formula, functional, work of separation W_sep [J/m²], shortest interfacial contact distance [Å], Φ(Co₂AlSi₂) − Φ(SrPd₂) [eV]
cubic SrPd₂(110) with a trigonal Co₂AlSi₂(01-11) overlayer, r2SCAN+rVV10, 2.68, 2.27, 0.83